DFT results

When SnBiBr (space group P3m1) (at 1 GPa) is calculated with LDA, the D(E) averaged from about 0.2 eV below to about 0.2 eV above E$_{F}$ is 0.418 states/eV per atom and the Fermi velocity averaged over the Fermi surface is 8.143 10⁵ m/s.

When AuCoCu (space group P3m1, No. 156) is calculated with rSCAN, the D(E) averaged from about 0.2 eV below to about 0.2 eV above E$_{F}$ is 0.589 states/eV per atom and the largest local spin magnetic moment μ$_{spin}$ is 2.017 Bohr magnetons.

We ran r2SCAN on Ge$_{3}$Si$_{3}$Sn$_{4}$ (space group Imm2, No. 44) (+1.5% uniaxial strain along [001]) and found that its D(E) averaged from about 0.2 eV below to about 0.2 eV above E$_{F}$ is 0.054 states/eV per atom.

We ran PBEsol on Al$_{2}$BaO$_{6}$Sn (space group P4/mmm, No. 123) (at 16 GPa) (remark: doubtful) and found that its D(E) averaged from about 0.2 eV below to about 0.2 eV above E$_{F}$ is 0.088 states/eV per atom.

When Cs (space group P6$_{3}$/mmc, No. 194) is calculated with LDA, the D(E) averaged from about 0.2 eV below to about 0.2 eV above E$_{F}$ is 1.257 states/eV per atom and the Fermi velocity averaged over the Fermi surface is 5.337 10⁵ m/s.

When HfAlC2 (space group R-3m) is calculated with optB88-vdW, the D(E) averaged from about 0.2 eV below to about 0.2 eV above E$_{F}$ is 0.544 states/eV per atom and the Fermi velocity averaged over the Fermi surface is 4.458 10⁵ m/s.

We ran PBE on Fe6GeSi (space group P4/mmm) (+2% biaxial strain in the (001) plane, other dimensions held) and found that its D(E) averaged from about 0.2 eV below to about 0.2 eV above E$_{F}$ is 0.775 states/eV per atom, its spin polarisation near the Fermi level is -47.69 %, its largest local spin magnetic moment μ$_{spin}$ is 2.252 Bohr magnetons, its elastic strain energy is 10.92 meV atom⁻¹ and its half-trace of the in-plane stress tensor (compression negative) is 7.175 GPa.

When TiSiP2I2 (space group Pm) (at 1 GPa) is calculated with r²SCAN+D3(BJ), the D(E) averaged from about 0.2 eV below to about 0.2 eV above E$_{F}$ is 0.252 states/eV per atom.

When C15b Cu$_{4}$MgSn (at 4 GPa) is calculated with revTPSS (remark: doubtful), the D(E) averaged from about 0.2 eV below to about 0.2 eV above E$_{F}$ is 0.148 states/eV per atom.

When In3AlP3As (space group Amm2) (at 1 GPa) is calculated with PBE, the D(E) averaged from about 0.2 eV below to about 0.2 eV above E$_{F}$ is 0.506 states/eV per atom.

We ran revPBE on L10 PtZn (+1% biaxial strain in the (001) plane) and found that its D(E) averaged from about 0.2 eV below to about 0.2 eV above E$_{F}$ is 0.207 states/eV per atom and its Fermi velocity averaged over the Fermi surface is 11.29 10⁵ m/s.

When BaCu2As2 (space group I4/mmm) (at 20 GPa) is calculated with PBE, the D(E) averaged from about 0.2 eV below to about 0.2 eV above E$_{F}$ is 0.254 states/eV per atom.

When AuCu$_{4}$Y (space group F$\bar{4}$3m, No. 216) (+4.5% biaxial strain in the (001) plane) is calculated with PBEsol, the D(E) averaged from about 0.2 eV below to about 0.2 eV above E$_{F}$ is 0.505 states/eV per atom.

When Ge$_{3}$Sn (space group R3m, No. 160) (+2% biaxial strain in the (11-20) plane) is calculated with LDA, the D(E) averaged from about 0.2 eV below to about 0.2 eV above E$_{F}$ is 0.084 states/eV per atom.

We ran PBEsol on Be$_{2}$Ge$_{2}$Pb (space group P4/nmm, No. 129) (remark: doubtful) and found that its D(E) averaged from about 0.2 eV below to about 0.2 eV above E$_{F}$ is 0.221 states/eV per atom.

We ran PBEsol on gamma-CuTi and found that its D(E) averaged from about 0.2 eV below to about 0.2 eV above E$_{F}$ is 0.598 states/eV per atom, its Fermi velocity averaged over the Fermi surface is 3.828 10⁵ m/s and its melting temperature T$_{m}$ is 1224 K. In the lab, CuTi (P4/nmm) shows a melting point of 984 °C, or 1257 K (δ, CuTi type, congruent).

When Ta2NbRu3 (space group P4/mmm) is calculated with PBE, the D(E) averaged from about 0.2 eV below to about 0.2 eV above E$_{F}$ is 0.767 states/eV per atom.

We ran PBE on GeIrNiSi (space group Pmn2$_{1}$, No. 31) and found that its D(E) averaged from about 0.2 eV below to about 0.2 eV above E$_{F}$ is 0.190 states/eV per atom.

We ran PW91 on AgCuNi$_{4}$Sn$_{2}$ (space group Pm, No. 6) and found that its D(E) averaged from about 0.2 eV below to about 0.2 eV above E$_{F}$ is 0.596 states/eV per atom.

We ran PBEsol on HfSi (space group Cmmm, No. 65) and found that its D(E) averaged from about 0.2 eV below to about 0.2 eV above E$_{F}$ is 0.425 states/eV per atom and its Fermi velocity averaged over the Fermi surface is 5.214 10⁵ m/s.

When HfTiNb2N4 (space group P2/m) is calculated with rev-vdW-DF2, the D(E) averaged from about 0.2 eV below to about 0.2 eV above E$_{F}$ is 0.397 states/eV per atom.

We ran PBEsol on As$_{5}$ScV$_{3}$ (space group P$\bar{6}$2m, No. 189) and found that its D(E) averaged from about 0.2 eV below to about 0.2 eV above E$_{F}$ is 0.806 states/eV per atom, its spin polarisation near the Fermi level is 36.23 % and its largest local spin magnetic moment μ$_{spin}$ is 0.892 Bohr magnetons.

When Al$_{3}$Co$_{2}$FeNi$_{2}$ (space group I4mm, No. 107) (+0.8% uniaxial strain along [100]) is calculated with PBEsol, the D(E) averaged from about 0.2 eV below to about 0.2 eV above E$_{F}$ is 0.563 states/eV per atom, the spin polarisation near the Fermi level is -21.55 %, the largest local spin magnetic moment μ$_{spin}$ is 2.764 Bohr magnetons, the elastic strain energy is 0.478 meV atom⁻¹ and the stress along the uniaxial loading direction (positive for tension) is 2.058 GPa.

We ran rSCAN on PtTi (space group Pm-3m) (on the lattice of CoTi) and found that its D(E) averaged from about 0.2 eV below to about 0.2 eV above E$_{F}$ is 1.180 states/eV per atom and its Fermi velocity averaged over the Fermi surface is 4.795 10⁵ m/s.

When L12 FePd$_{3}$ (space group Pm$\bar{3}$m, No. 221) is calculated with optB88-vdW, the D(E) averaged from about 0.2 eV below to about 0.2 eV above E$_{F}$ is 0.875 states/eV per atom, the spin polarisation near the Fermi level is -52.90 % and the largest local spin magnetic moment μ$_{spin}$ is 3.351 Bohr magnetons. In experiments on FePd3 (Pm-3m), the ordered moment is 3 μB (for Fe, atomically ordered, neutron diffraction).

When Au2In3Sb (space group R3m) (-0.75% biaxial strain in the (0001) plane) is calculated with SCAN, the D(E) averaged from about 0.2 eV below to about 0.2 eV above E$_{F}$ is 0.331 states/eV per atom.

When GePt$_{2}$ (space group P6$_{3}$/mmc, No. 194) (at 6 GPa) is calculated with revPBE, the D(E) averaged from about 0.2 eV below to about 0.2 eV above E$_{F}$ is 0.596 states/eV per atom.

We ran RPBE on Ni2GeSi (space group Pmc21) and found that its D(E) averaged from about 0.2 eV below to about 0.2 eV above E$_{F}$ is 0.317 states/eV per atom.

We ran PBEsol on IrNi2Cu2 (space group R-3m) and found that its D(E) averaged from about 0.2 eV below to about 0.2 eV above E$_{F}$ is 1.038 states/eV per atom.

We ran LDA on AlBAs2 (space group R3m) (on the lattice of AlBP2) and found that its D(E) averaged from about 0.2 eV below to about 0.2 eV above E$_{F}$ is 0.065 states/eV per atom, its Hill shear modulus is 55.74 GPa, its Young's modulus (Voigt–Reuss–Hill average) is 149.3 GPa, its C$_{11}$ is 225.8 GPa, its C$_{12}$ is 91.10 GPa and its C$_{13}$ is 114.3 GPa.

We ran PBEsol+D3 on C15 Al$_{2}$Ca (at 2 GPa) and found that its D(E) averaged from about 0.2 eV below to about 0.2 eV above E$_{F}$ is 0.441 states/eV per atom.

We ran PBEsol on cubic H$_{2}$La and found that its D(E) averaged from about 0.2 eV below to about 0.2 eV above E$_{F}$ is 0.314 states/eV per atom and its Fermi velocity averaged over the Fermi surface is 5.124 10⁵ m/s.